* PrBiTe2Cl2 (P4mm): PBE+D3(BJ) volume 27.4 A^3/atom